Calculated properties

crystal, symmetry, case, theory, remark, result
RhAl, #221, migration of the phosphorus interstitial, RPBE + harmonic transition-state theory on rescaled r²SCAN geometries and vibrations, "not checked against measurements; the small cell strains the interstitial, raising its energy; the small cell strains the saddle, raising its energy; most of the impurity would be trapped at vacancies, so a measured diffusivity would be lower", log10 of the diffusivity in m²/s (100 °C) -14.2; log10 of the diffusivity in m²/s (400 °C) -10.9; log10 of the diffusivity in m²/s (800 °C) -9.4; activation energy of diffusion (Arrhenius slope at 400 °C) 0.54 eV; log10 of the diffusion prefactor D0 in m²/s (400 °C) -6.9
[Ti(C3H5O3)(OH)(H2O)3]2+ in water, -, "octahedral, singlet, ligand bound by 1 alcohol O and 1 carboxyl O, protonated at carboxyl O; ligand, in any protonation state: L-lactate", ωB97M-V/SMD//B3LYP-D4 with 12 explicit outer waters, -, total intrinsic atomic orbital charge on the outer waters 0.79 e
OH-terminated α-cristobalite SiO2(101) with 4.9 single Si-OH groups per nm², -, "band of the O-H stretch of OH bonded to Si (one mode per cell) at the reacting site before the step O-SiMe3* + ZrCl4 → O-ZrCl3* + SiMe3Cl (earlier: SiMe3(NMe2) binds at O-H and loses NMe2 as HNMe2), in-plane cell area of 1.6 nm²", PBEsol, not checked against measurements, "infrared intensity (per cell, field normal to the surface) 32 km/mol"
hydroxylated m-HfO2(001) at a bridging OH coverage of 7.6 nm⁻², -, "surface Hf atom (bonded to 6 O, and to Cl of the adsorbate; 1.1 Å below the adsorbate-free surface's top heavy atom) beside the adsorbed product of the step O-H* + Si2Cl6 → O-Si(SiCl3)Cl2* + HCl (SiCl3 = trichlorosilyl), coverage 0.95 × 10¹⁴ cm⁻²", PBEsol ΔSCF on r²SCAN+rVV10 geometries, "its lab check passed, but had no case like this; the product may have lower forms; less sure for a transition metal in a compound", core-level Hf 4f7/2 binding-energy shift (relative to the substrate's own line) -0.10 eV